Computed values

a free-standing (001) film of 6 cation layers cut from polar orthorhombic (Pca21) Hf0.5Zr0.5O2, polar axis c, Hf and Zr in alternate planes, 1×2 cell, with 2 × (OH⁻ added on the positive face and H⁺ added on the negative face), doped with 2 In for Hf and 1 O vacancy per 53 Å² cell, dopants in the outermost cation layer at the polarization's negative face / r2SCAN on r2SCAN+rVV10 geometries (remark: the same calculation in r2SCAN+rVV10 missed its lab check; includes a lasting rearrangement of the host; includes a rearrangement of a face with the dopants in the middle) / E$_{seg}$ of In from mid-film, negative = favorable: -0.390 eV per In